First-principles data

According to optB88-vdW, the (100) surface plane of monoclinic Ta$_3$W$_2$Mo (space group P2/m) (8.4 Å thick film) has a density of states N(E) averaged over approximately E$_F$ ± 0.2 eV of 0.927 states/eV per atom.

According to r2SCAN, the (101) surface plane of tetragonal Cr$_2$CoB$_2$ (space group P4/mbm) (7.8 Å thick film) has a magnetic moment per atom of 1.0 μ_B/atom.

According to r2SCAN, the point defect Fe$_{\mathrm{Mo}}$ (site 1 of 2) in tetragonal NbMo$_5$Ir$_2$ (space group P$\bar{4}$m2) (site fraction 1/20) has a density of states N(E) averaged over approximately E$_F$ ± 0.4 eV of 0.952 states/eV per atom, a DOS spin polarization near E$_F$ of -3.07 %, a total spin magnetic moment of the cell of 2.765 Bohr magnetons and a maximum site-projected spin moment of 2.968 Bohr magnetons.

According to LDA, AgNi2AsO6 (space group R3) has a maximum site-projected spin moment of 1.389 Bohr magnetons.

At the r2SCAN level, a neutral Al vacancy in MgPt2Al (space group P4/mmm) (32-atom cell) shows an average displacement of first-nearest-neighbor atoms away from the defect site of -0.033 Å and a largest displacement of a host atom of 0.092 Å.

At the DD-PBE0 level, InGaAl3N5 (space group No. 44) shows a calculated largest energy gap near the Fermi level of 3.562 eV and a calculated E$_{LUMO}$ − E$_{HOMO}$ of 3.562 eV.

According to r2SCAN, orthorhombic Ti$_3$Ir$_2$NiGa$_2$Si (space group Amm2) has a V/N of 14 Å³/atom.

According to BEEF-vdW, the point defect In$_{\mathrm{Zn}}$ in tetragonal BaSr$_4$Zn (space group P4/mmm) (site fraction 1/4) (remark: doubtful: it includes the strain energy of another functional's geometry) has a ΔE$_{sub}$ of -0.4 eV.

At the HSE06 level, the (110) surface of FeF2 (space group C2/m) (6.5 Å film) (remark: not the ground state) shows a magnetic moment per atom of 1.3 μ_B/atom.

According to PET-OMat-S (machine-learned potential), the (110) surface of Hf2FeCu (space group Fm-3m) (4.5 Å film) has a surface energy of 1.5 J m⁻².

According to r2SCAN, the neutral point defect V$_{\mathrm{Al}}$ in tetragonal In$_4$AlSb$_5$ (space group I$\bar{4}$) (40-atom host supercell) has a calculated largest energy gap near the Fermi level of 0.369 eV and a calculated E$_{LUMO}$ − E$_{HOMO}$ of 0.000 eV.

According to optB88-vdW, the point defect Ge$_{\mathrm{Al}}$ (site 1 of 2) in tetragonal GaAl$_4$As$_3$Sb$_2$ (space group I$\bar{4}$m2) (site fraction 1/20) (remark: doubtful: it includes the strain energy of another functional's geometry) has a ΔE$_{sub}$ of 1.4 eV.

According to PBEsol, monoclinic Ba$_2$Cu$_3$AuP$_8$ (space group C2) has a mixing energy relative to BaAu$_2$P$_4$ and BaCu$_2$P$_4$ in the Fddd structure of 0.479 meV atom⁻¹.

According to HISS, the (100) surface plane of monoclinic TaMo (space group C2/m) (4.0 Å thick film) (remark: doubtful) has a WF of 4.2 eV.

According to LDA, the point defect As$_{\mathrm{Te}}$ (site 2 of 4) in monoclinic Cd$_4$ZnSTe$_4$ (space group Cm) (site fraction 1/12) has a ΔE$_{sub}$ of 1.4 eV.

At the rev-vdW-DF2 level, the neutral point defect V$_{\mathrm{Se}}$ (site 2 of 2) in monoclinic Cd$_3$SeTe$_2$ (space group Cm) (36-atom supercell, referenced to the pure elements) (remark: doubtful: it includes the strain energy of another functional's geometry) shows a defect formation enthalpy ΔH$_f$ of 2.5 eV.

At the HSE03 level, monoclinic Sr$_2$Ca$_3$Zn$_2$ (space group C2/m) shows a calculated band-gap energy of 0.0 eV.

At the PET-OMAD-S (machine-learned potential) level, the (0001) surface plane of rhombohedral TaW$_2$Mo$_2$ (space group R$\bar{3}$m) (4.6 Å thick film) shows a surface energy of 3.2 J m⁻².

At the HSE06 level, the (010) surface plane of orthorhombic Ca$_2$CdSb$_2$ (space group Cmc2$_1$) (8.6 Å thick film) shows a calculated band-gap energy of 1.0 eV.

At the HSE06 level, the (100) surface of MgAc2O4 (space group I4/mmm) (7.9 Å film) shows a calculated band-gap energy of 3.6 eV.

According to HISS, the (100) surface plane of tetragonal In$_2$Al$_3$Sb$_5$ (space group I$\bar{4}$m2) (4.5 Å thick film) has a calculated band-gap energy of 2.0 eV.

At the PBEsol level, monoclinic Sc$_5$CO$_5$ (space group C2/m) shows a density of states N(E) averaged over approximately E$_F$ ± 0.4 eV of 0.177 states/eV per atom, a shear modulus (VRH average) of 115.7 GPa, a Young's modulus (Voigt–Reuss–Hill average) of 283.2 GPa, a Hill-averaged Poisson ratio of 0.224, a speed of sound (longitudinal, polycrystalline) of 8.913 km/s and an isotropic aggregate V$_S$ of 5.318 km/s.

According to PBEsol+U+SOC, the (100) surface plane of orthorhombic GdTiO$_3$ (5.6 Å thick film) has a maximum site-projected spin moment of 6.887 Bohr magnetons and a maximum magnitude of the site-projected orbital moment of 0.014 Bohr magnetons.

According to HSE03, tetragonal CaMgMo$_2$O$_8$ (space group P422) (remark: doubtful) has a direction-averaged hole mass m$_h$ (harmonic mean) of 1.748 mₑ.